Co-Ni-Ag-Al compound Co2NiAgAl4 (#25); r2SCAN (remark: doubtful; without LO-TO splitting); highest-frequency Γ mode without LO–TO splitting: 375 cm^-1